Simulation summary

Pt₂ZnSi₂ (#12) by r²SCAN-L → density of states within about 0.2 eV of the Fermi level 0.283 states/eV per atom
Ca₂N₂F (#15), biaxially strained by +2% in the (001) plane by r²SCAN-L → density of states within about 0.2 eV of the Fermi level 0.285 states/eV per atom
MnBaPF (#129) by PBEsol → density of states within about 0.2 eV of the Fermi level 0.630 states/eV per atom, spin polarisation near the Fermi level -73.87 %, largest spin moment on one atom 1.347 μB
RuTa₃ (#123) by PBEsol → density of states within about 0.2 eV of the Fermi level 0.440 states/eV per atom, mean Fermi velocity 5.533 10⁵ m/s, Drude plasma energy (mean over directions) 5.540 eV, Drude plasma energy (in the basal plane) 5.933 eV, Drude plasma energy (along c) 4.657 eV, resistivity times mean free path, ρλ (mean over directions) 12.24 10⁻¹⁶ Ω m²
MgSc2Ta (Cmmm) by BEEF-vdW → density of states within about 0.2 eV of the Fermi level 1.199 states/eV per atom, mean Fermi velocity 2.441 10⁵ m/s
MoNb₄ (#87) by HSEsol → density of states within about 0.2 eV of the Fermi level 1.011 states/eV per atom
In₂CO (#166) by HSE06 → density of states within about 0.2 eV of the Fermi level 0.070 states/eV per atom
LiNiBa₂ (#160) by vdW-DF3-opt2 → density of states within about 0.2 eV of the Fermi level 1.026 states/eV per atom, mean Fermi velocity 2.411 10⁵ m/s
Al₄AsSbBi₂ (#10) by HSE06 (remark: doubtful) → density of states within about 0.2 eV of the Fermi level 0.345 states/eV per atom
ZnTi₄C₂P (#187) by r²SCAN+SOC → density of states within about 0.2 eV of the Fermi level 0.574 states/eV per atom
ZnRhSr (#74) by HSE06 → density of states within about 0.2 eV of the Fermi level 0.327 states/eV per atom
C15b SnCu₄Mg by PBEsol → density of states within about 0.2 eV of the Fermi level 0.151 states/eV per atom
Ga₂CuLaAg (#119), keeping the MgLaCuGa₂ lattice by LAK → density of states within about 0.2 eV of the Fermi level 0.664 states/eV per atom
CoScSi (#129) by WC → density of states within about 0.2 eV of the Fermi level 0.664 states/eV per atom
Zr3NbCN3 (Amm2) by HSE06 (remark: doubtful: the k-mesh, or the interpolation on it, may be too coarse) → density of states within about 0.2 eV of the Fermi level 0.258 states/eV per atom
In₃NiLa (#119) by PBEsol → density of states within about 0.2 eV of the Fermi level 0.641 states/eV per atom
CuNiLaCa (#38), uniaxial [001] strain of -4.5%, laterally clamped by r2SCAN → density of states within about 0.2 eV of the Fermi level 0.704 states/eV per atom, mean Fermi velocity 3.659 10⁵ m/s, energy relative to the unstrained cell 9.253 meV/atom, uniaxial stress, positive in tension -3.096 GPa
hexagonal YSi₂, uniaxially strained by +1.2% along [1-100] by SCAN+rVV10 → density of states within about 0.2 eV of the Fermi level 0.531 states/eV per atom, mean Fermi velocity 7.351 10⁵ m/s, uniaxial stress, positive in tension -2.515 GPa
TiHfSi (#189) by PBEsol → density of states within about 0.2 eV of the Fermi level 0.521 states/eV per atom, shear modulus (Hill average) 94.37 GPa, Young's modulus (Hill average) 234.8 GPa, elastic constant C11 281.7 GPa, elastic constant C12 80.37 GPa, elastic constant C13 111.8 GPa
AuO (#131) by r2SCAN → density of states within about 0.2 eV of the Fermi level 0.354 states/eV per atom, mean Fermi velocity 4.314 10⁵ m/s, Drude plasma energy (mean over directions) 3.470 eV, Drude plasma energy (in the basal plane) 3.421 eV, Drude plasma energy (along c) 3.565 eV, resistivity times mean free path, ρλ (mean over directions) 18.72 10⁻¹⁶ Ω m²
RhGeO₄ (#65), uniaxial [010] strain of +2%, laterally clamped by vdW-DF3-opt1 → density of states within about 0.2 eV of the Fermi level 0.510 states/eV per atom, energy relative to the unstrained cell 6.555 meV/atom, uniaxial stress, positive in tension 9.998 GPa
GeSe (Cmcm) by HSE06 → density of states within about 0.2 eV of the Fermi level 0.026 states/eV per atom
ordered GeS₁.₅Te₀.₅ (#156) by HSE06 → density of states within about 0.2 eV of the Fermi level 0.284 states/eV per atom
Rh7In (Fm-3m) by r2SCAN → density of states within about 0.2 eV of the Fermi level 1.015 states/eV per atom
AlNb₂HfC₄ (#47) by HSE06 → density of states within about 0.2 eV of the Fermi level 0.192 states/eV per atom
ZnAu₂CaSr (#44) by r²SCAN+SOC → density of states within about 0.2 eV of the Fermi level 0.421 states/eV per atom
Al₄CuW (#139) by HSE06 → density of states within about 0.2 eV of the Fermi level 0.124 states/eV per atom
InSr₂ (#139) by rSCAN → density of states within about 0.2 eV of the Fermi level 0.743 states/eV per atom, mean Fermi velocity 5.099 10⁵ m/s
WHf₂S₃Te₃ (#156) by HSE06 → density of states within about 0.2 eV of the Fermi level 0.174 states/eV per atom
AlInPt₂Zn₄ (#187) by SG4 → density of states within about 0.2 eV of the Fermi level 0.242 states/eV per atom
ordered Zr₀.₇₅Hf₀.₂₅N (#25) by r²SCAN+D3(BJ)-ATM → density of states within about 0.2 eV of the Fermi level 0.257 states/eV per atom
In₄BSb₅ (#44) by LDA → density of states within about 0.2 eV of the Fermi level 0.056 states/eV per atom